DFT results

Compound; Symmetry; Functional; Remark; Highest zone-center phonon [cm⁻¹]
Bi4SrSi3O13; P63; r2SCAN; without LO-TO splitting; 1014